tetragonal Ag12Zn3Ga in P4/mmm, neutral V_{Ag} (site 4 of 5), 32-site supercell, all Δμ = 0 relative to the elemental phases by hybrid DFT (HSE06) (remark: doubtful: it includes the strain energy of another functional's geometry) => E_form 0.59 eV
orthorhombic Pd3InSn2 in Cmcm, (1 1 0) surface plane, 12.2 Å thin film by HISS => theoretical energy band gap 0.00 eV
tetragonal LaMnGe in P4/nmm, neutral V_{Ge}, 24-site supercell, all Δμ = 0 relative to the elemental phases by DFT (r2SCAN) (remark: doubtful: it relaxed to a cell whose proportions differ from the given one's by over 8%) => E_form 3.26 eV
monoclinic Ti2Ru4PtAl3 in Cm, Zn_{Al} (next to 3 Al, 8 Ru and 3 Ti), 1/9 substitution by DFT (r2SCAN) => ΔE_sub 1.79 eV
monoclinic Ca2ZnNSb in P21/m by hybrid DFT (HSE06) => cell volume per atom 22.1 Å³ per atom
Ruddlesden–Popper Sr3Ti2O7, Rb_{Sr} (12-fold site), 1/6 substitution by DFT (r2SCAN) => cell parameter a 3.934 angstrom, length of lattice vector c 20.41 angstrom, mean dopant-site bond length (CN = 12) 2.822 angstrom, relative change in mean atomic volume 1.459 %
cubic diamond (carbon), (1 1 1) surface plane, 10.3 Å thick hydrogen-passivated film by hybrid DFT (HSE06) => E_vac − E_CBM 0.64 eV
rhombohedral PtPd3Ga4 in R3, neutral Pd_{Pt}, 32 atoms per supercell by DFT (PBEsol) => density of states within about 0.4 eV of the Fermi energy 0.264 states/eV per atom
trigonal ordered WS1.5Te0.5 in P3m1, P_{S} (site 2 of 6), 1/18 substitution by r2SCAN+D3(BJ) => ΔE_sub 1.53 eV
cubic TiV2Ru in F-43m by HSEsol => density of states within about 0.4 eV of the Fermi energy 0.934 states/eV per atom
monoclinic LaYbH2O4 in Pm by DFT (r2SCAN) (remark: doubtful: the cell and its end members may not have kept one structure) => ΔH_mix relative to YbHO2 (P21/m) and LaHO2 (P21/m) 31.17 meV per atom
tetragonal HfTi5Ni4Zn2 in I4/mmm by PET-OMat-S (machine-learned potential) => K_0 137 GPa
BiAsSe3, neutral V_{Se} (next to 3 Bi) in a sheet, 45 atoms per supercell by hybrid DFT (HSE06) => E_vac − E_CBM 4.67 eV
hexagonal MnFe6Ga in P-6m2 by PET-OMat-S (machine-learned potential) => C44 72.53 GPa, Hill-averaged Poisson ratio 0.281, longitudinal sound velocity v_l (polycrystalline) 5.546 km/s, polycrystalline shear wave velocity 3.062 km/s, Debye characteristic temperature from elastic data 450.4 K
tetragonal ErRu2Sn in I4/mmm by HSE12s => density of states within about 0.4 eV of the Fermi energy 0.643 states/eV per atom, spin polarization near the Fermi level -5.59 %, largest local magnetic moment (spin contribution) 3.049 μB
BaSr3Pd in Pm-3m, Ag substituting for Pd, 25% Ag by hybrid DFT (HSE06) => density of states within about 0.4 eV of the Fermi energy 0.723 states/eV per atom
Sr5Se4Te in I4/m, (100) surface, 9.9 Å film by hybrid DFT (HSE06) => E_surf 0.49 J m-2
trigonal RbCdInCl6 in P312, (11-20) surface plane, 10.0 Å thin film by HISS => theoretical minimum direct band gap 5.273 eV
orthorhombic ordered Cd0.5Zn0.5O in Cmc21, (0 1 0) surface plane, 12.6 Å thin film by DFT (r2SCAN) => E_vac − E_CBM 5.19 eV
rhombohedral Pb3SnS4 in R-3m, (10-10) surface plane, 6.0 Å thin film by DFT (PBEsol) => E_surf 0.43 J m-2
tetragonal Ir3NiSi2 in P-4m2, neutral V_{Ni}, 24-site supercell, all Δμ = 0 relative to the elemental phases by hybrid DFT (HSE06) (remark: doubtful: it includes the strain energy of another functional's geometry) => E_form 1.87 eV
cubic UGe3 in Pm-3m, (1 1 1) surface plane, 7.2 Å thin film by mBEEF => E_vac − E_F 4.17 eV
Pd6Ag2B in Fm-3m, neutral Ag vacancy, 36-atom cell, from the pure elements by AM05 (remark: doubtful: it includes the strain energy of another functional's geometry) => E_form 1.88 eV
Sc4FeAl3 in P4/mmm, (110) surface, 9.1 Å film by hybrid DFT (HSE06) => theoretical energy band gap 0.00 eV
CaMnC2O6 in R-3, Fe substituting for Mn, 1 in 4 by LDA+U => M_tot per cell 19 μB, largest local magnetic moment (spin contribution) 4.660 μB
cubic Ti2MoCu in Fm-3m, (1 1 0) surface plane, 8.7 Å thin film by TM => theoretical energy band gap 0.00 eV
cubic Fe15Ni in Pm-3m, neutral V_{Fe} (site 1 of 4), 32 atoms per supercell by r2SCAN+rVV10 => density of states within about 0.4 eV of the Fermi energy 0.652 states/eV per atom, spin polarization near the Fermi level -57.74 %, largest local magnetic moment (spin contribution) 2.945 μB
monoclinic PdCu4 in C2/m, (0 1 0) surface plane, 3.7 Å thin film by DFT (LDA) (remark: doubtful) => E_vac − E_F 5.15 eV
LuScHfO5 in Cmc21, Cl substituting for O (site 2 of 5), 1 in 20 by hybrid DFT (HSE06) (remark: doubtful: a label or description may not fit the structure that was computed) => mean dopant-site bond length (CN = 4) 2.707 angstrom
rhombohedral Mg3InAlO6 in R3m, N_{O} (site 3 of 6), 1/18 substitution by hybrid DFT (HSE06) => theoretical largest spacing between adjacent energy levels near the Fermi level 3.135 eV, theoretical electronic gap between occupied and empty levels 3.135 eV, M_tot per cell 1 μB, largest local magnetic moment (spin contribution) 0.560 μB
orthorhombic ordered Ir2Si0.5Ge0.5 in Pmn21 by MACE-MPA-0 (machine-learned potential) => polycrystalline shear wave velocity 2.371 km/s, Debye characteristic temperature from elastic data 329.9 K
1T-niobium(IV) telluride, Sn_{Te}, with 5.56% tin by DFT (LDA) (remark: doubtful: the cells may differ in a second way, such as a distortion that only some of them made, so their differences needn't come from the stated change) => density of states within about 0.4 eV of the Fermi energy 0.521 states/eV per atom